{"compound": "Mn2CuGe (manganese copper germanide)", "space_group": "P4/mmm", "system": "spins parallel", "method": "DFT-PBEsol", "volume per atom [Å³ per atom]": 12.2}